Simulation summary

Calculations on rhombohedral Y₈Ge₃Se₃S (No. 166) with r2SCAN+rVV10 yield a σ_abs/V for a small spherical nanoparticle in water at λ = 400–700 nm of 18 μm²/μm³ and a σ_abs/V for a small spherical nanoparticle in water at λ = 700–1350 nm of 8.7 μm²/μm³. With r²SCAN, we obtain for tetragonal ZrIn₂ (No. 141) a G of 50.5 GPa, a Young's modulus E of 128 GPa, a Poisson's ratio σ of 0.27, a mass per unit volume of 8.02 g/cm3, a bulk modulus of 90.8 GPa and a universal anisotropy index A^U of 0.08.